First-principles data

At the r2SCAN level, ScNi₂Zn in P4/mmm shows an a of 3.126 Å and a length of lattice vector c of 5.549 Å. According to WC, Nb₂CoAl₃ (101̄0) in P6₃/mmc (film thickness 8.9 Å) has an E_vac − E_F of 3.8 eV. At the r2SCAN level, a neutral antimony-site vacancy (VSb) in full-Heusler Ba₂AuSb (32-atom simulation cell) (remark: doubtful) shows a M_tot per cell of 0.234 μB and a largest on-site spin moment of 0.015 μB. According to HSE06, a neutral titanium antisite on the tungsten site (TiW) (next to 8 W) in TiW₃ in Fm3̄m (32-atom cell, W-rich growth conditions) (remark: doubtful: it includes the strain energy of another functional's geometry) has an E_form of 0.9 eV. According to HISS, an iron dopant on a chromium site (Fe_Cr) in V₃Cr in P4/mmm (on 1 of 8 sublattice sites) has a density of states within about 0.4 eV of the Fermi energy of 0.788 states/eV per atom. According to PET-OMAD-S (machine-learned potential), neutral interstitial tellurium (Teᵢ) in GeBiSbTe₄ in P2 (supercell size: 28 atoms, reference: pure elements) has an E_form of 0.4 eV. At the vdW-DF-cx level, a neutral zinc-site vacancy (VZn) (site 1 of 5) in MgZn₅S₃Te₃ in P3m1 (36-atom simulation cell) shows a calculated energy gap between occupied and unoccupied states of 0.000 eV. Experimentally, BaO (Fm-3m) has an electron affinity of 1.3 eV. According to HISS, B8 barium oxide (101̄0) (film thickness 16.2 Å) has an electron affinity (EA) of 0.6 eV. At the PET-OMAD-S (machine-learned potential) level, Sc₄N₂Se₃ in C2/m shows a volume of 19 Å³/atom. At the GAM level, a neutral cadmium-site vacancy (VCd) (site 3 of 3) in Cd₅ZnS₆ in R3 (supercell size: 24 atoms, reference: pure elements) (remark: doubtful: it includes the strain energy of another functional's geometry) shows an E_form of 3.9 eV. At the N12 level, BaCuBiSe₃ in P2₁/m shows a calculated VBM–CBM gap of 0.7 eV. At the MS-PBEl level, Fe₂Sb₂SeS in P1̄ (remark: doubtful: it includes the strain energy of another functional's geometry) shows an E_form of -0.3 eV per atom. At the PBEsol level, a neutral strontium antisite on the magnesium site (SrMg) in Sr₃MgAl₈ in R3m (48-atom simulation cell) shows a density of states within about 0.4 eV of the Fermi energy of 0.537 states/eV per atom. According to SCAN, a bismuth dopant on a tellurium site (BiTe) (next to 1 Cd and 5 Pb) in Pb₅CdSe₃Te₃ in P1 (on 1 of 6 sublattice sites) (remark: doubtful: it includes the strain energy of another functional's geometry) has a substitution energy E_sub of 1.5 eV. At the PET-OMAD-S (machine-learned potential) level, LaHf₂Ir₂ in I4/mmm shows a bulk modulus B of 133 GPa. According to r2SCAN, SrRuGe₃ (100) in I4mm (film thickness 11.1 Å) has a calculated VBM–CBM gap of 0.0 eV.